Computed values

Task: estimate the PET-OMat-S (machine-learned potential) result for Cd3MgCo2O6 (space group P31m) (remark: not the ground state).
Answer: shear modulus (Hill average) 26.57 GPa, Young's modulus (Hill average) 73.40 GPa, elastic constant C11 132.9 GPa, elastic constant C12 84.26 GPa, elastic constant C13 80.74 GPa and elastic constant C33 177.9 GPa